First-principles data

* PdAuPtSn2 [P3m1]: PET-OMat-S (machine-learned potential) bulk modulus B0 109 GPa
* MgGa2Se3Te [P1], +0.75% uniaxial strain along [010]: SCAN+rVV10 cell volume per atom 26.9 A^3/atom
* full-Heusler MnCo2Al: HSE mean density of states in a window of roughly ±0.2 eV centred on EF 0.426 states/eV per atom, spin polarization around the Fermi energy -39.00 %, highest spin moment of any atom 3.956 μ_B
* zinc aluminate spinel, -3% biaxial strain in the (110) plane, other dimensions held: GGA-PBEsol lowest optical phonon frequency at Γ (imaginary shown as negative) 195.0 cm⁻¹, average ε∞ 3.417, long-wavelength refractive index n∞ averaged over polarisation directions 1.848; vs observed: unstrained ZnAl2O4 (gahnite, Fd-3m): refractive index = 1.8 (at 589 nm, approximate value)
* Zn3CdO4 [Pmmm]: LDA ΔHf -1.68 eV/atom
* La2AsSe [Pmmn]: r²SCAN bulk modulus B0 71 GPa
* Zn8AgAu [P2/m], on the lattice of Ni8AgAu: LDA mean density of states in a window of roughly ±0.2 eV centred on EF 0.256 states/eV per atom
* KTaO3 [R-3]: GGA-PBEsol mass per unit volume 5.880 g cm⁻³, mean NN distance 2.079 Å, a-axis length 5.438 Å, c-axis length 17.73 Å, closest interatomic contact involving tantalum 1.942 Å; vs observed: KTaO3 (cubic perovskite, Pm-3m): density = 7.012 g/cm³
* Ga2SSe2 [Imm2]: GGA-PBEsol me* 0.15 m_0
* ZrMo2N [P4/nmm]: PBEsol+DMFT largest persistent d-electron local moment in the paramagnet 0.093 μ_B, maximum short-time (τ = 0) d-shell moment 1.748 μ_B, QP mass enhancement 1.095
* D03 triiron silicide, -2.4% uniaxial strain along [110]: MACE-MPA-0 (machine-learned potential) (remark: without LO-TO splitting) ω_max(Γ) 312 cm⁻¹
* KLi6PO6 [R-3m]: PET-OMAD-S (machine-learned potential) stiffness matrix element C44 70.10 GPa, Poisson's ratio (Hill) 0.234, isotropic aggregate VP 8.144 km s⁻¹, transverse wave speed cT in a polycrystalline solid 4.802 km s⁻¹, θD from elastic constants 772.2 K